With r2SCAN, we obtain for diffusion of the pair of substitutional Cu and a vacancy on Al sites along the Σ5 (210)[001] symmetric tilt grain boundary in L12 Al3Sc (remark: not checked against measurements) a segregation energy referenced to the identical defect in bulk Al3Sc (negative values favor segregation) of -1.51 eV.